Computed values

## orthorhombic C3H7MnNO6 [Pna21, #33]
r²SCAN+U+rVV10 results
electrons per atom (filled shells, C 2p): 2.0
band centre from the valence band top (filled shells, C 2p): -7.11 eV
electrons per atom (filled shells, O 2p): 4.8
band centre from the valence band top (filled shells, O 2p): -4.30 eV

## orthorhombic MnRh3 [Cmmm, #65]
DFT (r2SCAN) results
electrons per atom (filled shells, Mn 3d): 5.5
band centre from the Fermi level (filled shells, Mn 3d): -2.98 eV
electrons per atom (filled shells, Rh 4d): 8.3
band centre from the Fermi level (filled shells, Rh 4d): -2.87 eV

## monoclinic Na2PbNpO6 [P21/c, #14]
DFT (r2SCAN) results
electrons per atom (filled shells, Pb 6s): 1.0
band centre from the valence band top (filled shells, Pb 6s): -7.30 eV
electrons per atom (filled shells, Pb 6p): 0.9
band centre from the valence band top (filled shells, Pb 6p): -3.95 eV
electrons per atom (filled shells, Np 6d): 1.7
band centre from the valence band top (filled shells, Np 6d): -3.43 eV

## LaYbO3 [Pnma]
DFT (r2SCAN) results
electrons per atom (filled shells, La 5d): 1.2
band centre from the valence band top (filled shells, La 5d): -2.93 eV
electrons per atom (filled shells, La 4f): 0.2
band centre from the valence band top (filled shells, La 4f): -2.12 eV
electrons per atom (filled shells, Yb 5d): 1.1
band centre from the valence band top (filled shells, Yb 5d): -3.05 eV

## orthorhombic Pt2InSn [Pmmn, #59]
DFT (r2SCAN) results
electrons per atom (filled shells, Pt 5d): 9.0
band centre from the Fermi level (filled shells, Pt 5d): -3.56 eV
electrons per atom (filled shells, In 5s): 1.2
band centre from the Fermi level (filled shells, In 5s): -5.69 eV
electrons per atom (filled shells, In 5p): 1.9
band centre from the Fermi level (filled shells, In 5p): -3.62 eV

## Ag2CoV2Se6 [C2/m]
DFT (r2SCAN) results
electrons per atom (filled shells, Ag 4d): 9.8
band centre from the Fermi level (filled shells, Ag 4d): -4.03 eV
electrons per atom (filled shells, Co 3d): 7.7
band centre from the Fermi level (filled shells, Co 3d): -1.88 eV
electrons per atom (filled shells, V 3d): 3.7
band centre from the Fermi level (filled shells, V 3d): -2.07 eV

## monoclinic Nd4Ga2O9 [P21/c, #14]
DFT (r2SCAN) results
electrons per atom (filled shells, O 2p): 4.9
band centre from the valence band top (filled shells, O 2p): -1.42 eV

## cubic Mn2FeGe [F-43m, #216]
DFT (r2SCAN) results
electrons per atom (filled shells, Ge 4p): 3.4
band centre from the Fermi level (filled shells, Ge 4p): -4.24 eV

## orthorhombic Cs2BiSb2 [Fmmm, #69]
r²SCAN+rVV10 results
electrons per atom (filled shells, Sb 5s): 1.7
band centre from the valence band top (filled shells, Sb 5s): -8.99 eV
electrons per atom (filled shells, Sb 5p): 3.7
band centre from the valence band top (filled shells, Sb 5p): -2.22 eV

## orthorhombic Rb2Pu2Br7 [Cmmm, #65]
r²SCAN+U results
electrons per atom (filled shells, Rb 4p): 6.0
band centre from the Fermi level (filled shells, Rb 4p): -12.47 eV
electrons per atom (filled shells, Pu 6d): 1.5
electrons per atom (filled shells, Pu 5f): 5.6
band centre from the Fermi level (filled shells, Pu 5f): -1.39 eV
electrons per atom (filled shells, Br 4p): 5.5

## triclinic ScZrV2O6 [P1, #1]
r²SCAN+U results
electrons per atom (filled shells, O 2p): 5.0
band centre from the valence band top (filled shells, O 2p): -4.91 eV

## tetragonal Ca5ZnGa4 [P4/mmm, #123]
DFT (r2SCAN) results
electrons per atom (filled shells, Zn 3d): 10
band centre from the Fermi level (filled shells, Zn 3d): -7.23 eV
electrons per atom (filled shells, Ga 4s): 1.6
band centre from the Fermi level (filled shells, Ga 4s): -5.84 eV
electrons per atom (filled shells, Ga 4p): 2.7
band centre from the Fermi level (filled shells, Ga 4p): -1.44 eV

## LaZnSn2 [P4/nmm]
DFT (r2SCAN) results
electrons per atom (filled shells, Sn 5s): 1.5
band centre from the Fermi level (filled shells, Sn 5s): -7.03 eV
electrons per atom (filled shells, Sn 5p): 2.9
band centre from the Fermi level (filled shells, Sn 5p): -2.11 eV

## orthorhombic CaAuAl [Pnma, #62]
DFT (r2SCAN) results
electrons per atom (filled shells, Au 5d): 9.7
band centre from the Fermi level (filled shells, Au 5d): -5.30 eV
electrons per atom (filled shells, Al 3p): 2.8
band centre from the Fermi level (filled shells, Al 3p): -2.65 eV

## ScRh6As4 [P-6m2]
DFT (r2SCAN) results
electrons per atom (filled shells, Sc 3d): 1.7
band centre from the Fermi level (filled shells, Sc 3d): -2.72 eV
electrons per atom (filled shells, Rh 4d): 8.3
band centre from the Fermi level (filled shells, Rh 4d): -3.02 eV
electrons per atom (filled shells, As 4s): 1.6
band centre from the Fermi level (filled shells, As 4s): -12.64 eV

## hexagonal Cr2Cu3Sb4 [P63/mmc, #194]
DFT (r2SCAN) results
electrons per atom (filled shells, Cr 3d): 5.3
band centre from the Fermi level (filled shells, Cr 3d): -2.43 eV
electrons per atom (filled shells, Cu 3d): 9.8
band centre from the Fermi level (filled shells, Cu 3d): -3.36 eV
electrons per atom (filled shells, Sb 5s): 1.7
band centre from the Fermi level (filled shells, Sb 5s): -10.08 eV

## orthorhombic Mg6Au5Sn [Immm, #71]
DFT (r2SCAN) results
electrons per atom (filled shells, Au 5d): 9.8
band centre from the Fermi level (filled shells, Au 5d): -5.09 eV
electrons per atom (filled shells, Sn 5s): 1.8
band centre from the Fermi level (filled shells, Sn 5s): -7.66 eV
electrons per atom (filled shells, Sn 5p): 3.9
band centre from the Fermi level (filled shells, Sn 5p): -3.24 eV

## triclinic C14H19CrNO2S2 [P-1, #2]
r²SCAN+rVV10 results
electrons per atom (filled shells, N 2p): 3.4
band centre from the valence band top (filled shells, N 2p): -6.36 eV
electrons per atom (filled shells, H 1s): 0.7
band centre from the valence band top (filled shells, H 1s): -5.95 eV
electrons per atom (filled shells, Cr 3d): 5.1
band centre from the valence band top (filled shells, Cr 3d): -1.88 eV

## rhombohedral NbBS [R-3m, #166]
r²SCAN+rVV10 results
electrons per atom (filled shells, Nb 4d): 4.1
electrons per atom (filled shells, B 2p): 2.5
electrons per atom (filled shells, S 3p): 4.3
band centre from the Fermi level (filled shells, S 3p): -3.41 eV

## LiCaHg [Cmcm]
DFT (r2SCAN) results
electrons per atom (filled shells, Hg 5d): 10
band centre from the Fermi level (filled shells, Hg 5d): -7.56 eV

## ZrPtGe [Pnma]
DFT (r2SCAN) results
electrons per atom (filled shells, Ge 4p): 3.1
band centre from the Fermi level (filled shells, Ge 4p): -3.99 eV

## monoclinic Bi3Te2Se2 [C2/m, #12]
r²SCAN+rVV10 results
electrons per atom (filled shells, Bi 6s): 2.0
band centre from the Fermi level (filled shells, Bi 6s): -11.49 eV
electrons per atom (filled shells, Bi 6p): 2.6
electrons per atom (filled shells, Te 5s): 1.9
band centre from the Fermi level (filled shells, Te 5s): -11.65 eV
electrons per atom (filled shells, Te 5p): 4.3

## Mn5GeSi2 [Amm2]
DFT (r2SCAN) results
electrons per atom (filled shells, Mn 3d): 5.8
band centre from the Fermi level (filled shells, Mn 3d): -2.51 eV
electrons per atom (filled shells, Ge 4s): 1.4
band centre from the Fermi level (filled shells, Ge 4s): -9.89 eV
electrons per atom (filled shells, Ge 4p): 3.2
band centre from the Fermi level (filled shells, Ge 4p): -4.29 eV

## HgSc(CO3)2 [P-1]
DFT (r2SCAN) results
electrons per atom (filled shells, O 2p): 4.8
band centre from the valence band top (filled shells, O 2p): -3.54 eV

## Cu2As2O7 [C2/c]
DFT (r2SCAN) results
electrons per atom (filled shells, O 2p): 5.0
band centre from the valence band top (filled shells, O 2p): -3.63 eV

## cubic Cs2NaCmAt6 [Fm-3m, #225]
r²SCAN+rVV10 results
electrons per atom (filled shells, At 6p): 5.5
band centre from the valence band top (filled shells, At 6p): -1.23 eV

## triclinic C26H20Eu2N4O18 [P-1, #2]
r²SCAN+rVV10 results
electrons per atom (filled shells, Eu 4f): 6.2
band centre from the valence band top (filled shells, Eu 4f): -0.78 eV
electrons per atom (filled shells, C 2p): 2.6
band centre from the valence band top (filled shells, C 2p): -5.22 eV
electrons per atom (filled shells, O 2p): 4.7
band centre from the valence band top (filled shells, O 2p): -2.91 eV

## orthorhombic La2YTe4 [Imma, #74]
r²SCAN+rVV10 results
electrons per atom (filled shells, Te 5p): 4.5
band centre from the Fermi level (filled shells, Te 5p): -3.23 eV

## tetragonal Sc4Au5Al [P4/mmm, #123]
DFT (r2SCAN) results
electrons per atom (filled shells, Sc 3d): 1.9
band centre from the Fermi level (filled shells, Sc 3d): -2.54 eV
electrons per atom (filled shells, Au 5d): 9.6
band centre from the Fermi level (filled shells, Au 5d): -5.31 eV
electrons per atom (filled shells, Al 3p): 2.5
band centre from the Fermi level (filled shells, Al 3p): -4.18 eV

## orthorhombic Tb3Co2Ge3 [Cmcm, #63]
DFT (r2SCAN) results
electrons per atom (filled shells, Ge 4p): 3.1
band centre from the Fermi level (filled shells, Ge 4p): -2.73 eV

## orthorhombic UTaN2 [Pnma, #62]
DFT (r2SCAN) results
electrons per atom (filled shells, U 6d): 2.0
band centre from the Fermi level (filled shells, U 6d): -4.34 eV
electrons per atom (filled shells, U 5f): 2.9
band centre from the Fermi level (filled shells, U 5f): -1.28 eV
electrons per atom (filled shells, Ta 5d): 3.3
band centre from the Fermi level (filled shells, Ta 5d): -3.58 eV

## orthorhombic Cs2PdH2 [Pnnm, #58]
r²SCAN+rVV10 results
electrons per atom (filled shells, Cs 5p): 6.0
band centre from the valence band top (filled shells, Cs 5p): -8.78 eV
electrons per atom (filled shells, Pd 4d): 9.6
band centre from the valence band top (filled shells, Pd 4d): -0.75 eV
electrons per atom (filled shells, H 1s): 1.4
band centre from the valence band top (filled shells, H 1s): -2.38 eV